Computed values

DD-r²SCAN predicts that a S–Mg defect pair (S_N–Mg_Ga) in wurtzite gallium nitride (global-minimum configuration found for each charge state) (remark: not checked against measurements) has a relaxation volume in charge state 0 of 14.1 Å^3, a rate of change of formation energy with (001) in-plane biaxial tensile strain at charge 0 of -323 meV/% and a strain derivative of the defect formation energy under uniaxial tension along [100], charge state 0 of -109 meV/%. r²SCAN on HSE06 geometries predicts that Ca on Si's site in 4H-SiC [P63mc] (4H polytype, charge -1, spin 1/2, on the quasi-cubic site of Si, about Cs symmetry) has a net unpaired spin on all carbon atoms combined of 0.91 electrons, a net unpaired spin on all calcium atoms combined of 0.07 electrons and a net unpaired spin on all silicon atoms combined of 0.02 electrons. GGA-PBEsol gives perovskite KTaO3 with 2 K replaced by Na in a supercell of 8 formula units (unstressed P4/mmm structure, one quasi-random configuration, a ≤ b ≤ c in pseudocubic notation) (remark: the same calculation in r2SCAN+rVV10 missed its lab check; the soft mode is very sensitive to the pseudopotentials) a polar soft-mode frequency ωSM along a of 63 cm^-1, a soft phonon frequency for polarization along b of 63 cm^-1, an ω_soft (E ∥ c) of 54 cm^-1, a proportion of the ionic dielectric response along a arising from the soft phonon of 0.92, a fractional soft-mode contribution to ε_ion along b of 0.92 and a soft-mode fraction of the ionic dielectric constant along c of 0.90. HISS predicts that an Y dopant on a Zr site in monoclinic zirconium dioxide (total magnetic moment 2 μB for q = +1 and 1 μB for q = 0, metastable configuration at q = 0) (remark: the same atoms are lower as another defect; the host itself traps this carrier about as well; this method missed its lab check) has a (0/+) defect level above the top of the valence band of 0.91 eV and a donor ionization energy (0/+) of 5.22 eV. RPBE//rev-vdW-DF2 predicts that the reaction AlI3* → AlI2* + I* on Al/Co-terminated CoAl(110) precovered with 3.3 CH2CHCH2 per nm² (0.91 nm² cell) (remark: the barrier may be too high, as the path starts above the reactants' lowest state; the saddle has no imaginary mode on a rigid slab) has a transition-state level on the energy profile, with the gas-phase reactant as zero of 1.63 eV and a ΔEa,app (covered − clean), with gas-phase reference states of 3.61 eV. RPBE//r²SCAN+rVV10 gives the ligand transfer F* + Ga(CH3)3 → CH3* + GaF(CH3)2, which hands CH3 to a top In atom (originally bonded to 6 F) on InF3(01-12) slab (periodic surface cell, 1.17 nm² in area) (remark: not checked against measurements) a ΔE (separated reactants → separated products) of 0.06 eV, an energy of the adsorbed products relative to the separated reactants, before desorption of -0.22 eV and a desorption energy of the volatile product of 0.28 eV. PBEsol on HSE06 geometries gives an O vacancy (charge -1; spin moment 1 μB; 0.3 Å into the amorphous Si3N4 from the interface; nearest its centre are Si at 1.3 Å, Si at 1.5 Å and O at 2.1 Å) in a stack of SiO2 on Si3N4 (remark: atoms' shifts narrowly missed their lab check; one small model of the interface; the carrier is trapped on other atoms nearby) a defect-induced initial-state Si 2p CLS of a single atom at 3.5 Å from the centre of the defect of -0.67 eV, a defect-induced initial-state N 1s CLS of a single atom at 3.5 Å from the centre of the defect of -0.48 eV, a defect-induced initial-state Si 2p CLS of a single atom at 3.6 Å from the centre of the defect of -0.62 eV, a defect-induced initial-state O 1s CLS of a single atom at 3.7 Å from the centre of the defect of -0.44 eV and a defect-induced initial-state Si 2p CLS of a single atom at 3.7 Å from the centre of the defect of -0.41 eV. PBE0-D3(BJ)/SMD//B3LYP-D4 gives the aqueous cleavage of the Si-C bond of SiF3-C6H5 (a cluster model of a low-k film, as made or after a plasma) by HF (plus 3 explicit H2O, etchant conc. 1 M, proceeding associatively) (remark: this method missed its lab check) a Gibbs free energy of the reactant complex relative to the separated reactants at 25 °C of 24.2 kJ/mol, an activation free energy ΔG‡ from the isolated reactants to TS1 at 25 °C (H transfer with formation of the Si-F bond) of 35.5 kJ/mol, a free energy ΔG of the reaction intermediate referenced to infinitely separated reactants (adduct, 25 °C) of 12.8 kJ/mol, a ΔG(TS2) vs. separated reactants (Si–C scission, 2 H transfers, 25 °C) of 109.5 kJ/mol and a Gibbs free energy of the product complex relative to the separated reactants at 25 °C of -79.3 kJ/mol. HSE06 on r²SCAN geometries predicts that an O atom (bonded to 2 In and 2 Zn; 3.98 Å from the defect) at an O vacancy holding one H (charge -1; as H on metal; the missing O was bonded to 1 In, 2 Ga and 1 Zn; nearest metals In at 1.6 Å, Ga at 2.0 Å, Ga at 2.1 Å, Zn at 2.7 Å and Ga at 3.5 Å) in In-Ga-Zn oxide (amorphous, 2:3:1 metal atomic ratio) (remark: such values missed their lab check; a learned potential made the glass; it may ionize in a larger cell; metals trap two of the electrons, and in HSE06 such forms are almost never as stable as charge +1) has a ¹⁷O NMR quadrupolar coupling parameter C_Q of 1.20 MHz. rev-vdW-DF2 predicts that inward diffusion of B at the Co/Si-terminated CoSi2(110) surface (1.2 B atoms/nm², from its most stable site on the surface to that up to 2.15 Å deep) (remark: not checked against measurements) has an overall activation barrier Ea (not ZPE-corrected) of 0.39 eV, a zero-point vibrational energy (ZPVE) correction to the barrier height of -0.03 eV and a pre-exponential factor at 300 °C of 8.6e+12 s⁻¹. DD-r²SCAN predicts that Sb on B's site in cubic BAs [F-43m] (net spin 0 μB at charge +2 and 1 μB at charge +1) (remark: such values missed their lab check) has a vertical emission energy for radiative electron capture at charge state +2 of 0.81 eV, a vertical absorption energy for exciting an electron from the defect at charge +1 to the conduction band of 0.98 eV, a vertical emission energy for recombination of a valence band hole with the defect in charge state +1 of 0.90 eV and a vertical photoionisation energy for hole release from charge state +2 of 1.07 eV. rev-vdW-DF2 predicts that Al(N(CH3)2)2(dmap) adsorbed on Al-terminated Ni2Al3(10-11) (dmap: 1-dimethylamino-2-propoxide) has a longest carbon-nitrogen bond length in the adsorbate of 1.50 angstrom and a longest aluminum-nitrogen bond length in the adsorbate of 2.00 angstrom.